* clean (110) surface of GaSb, reaction Si2H6(g) → SiH3* + SiH3* (dissociative adsorption; SiH3 goes to the Sb atom and SiH3 to the Ga atom) at two bonded surface atoms (bare Ga and bare Sb), 1.58 nm² supercell: r²SCAN+rVV10 TS distance between the Si and Sb atoms that become bonded 2.68 Å, TS distance between the Si and Ga atoms that become bonded 2.65 Å, TS bond length of the Si–Si bond that is cleaved 2.71 Å, lower bound on ν‡ (imaginary mode, absolute value) 159 1/cm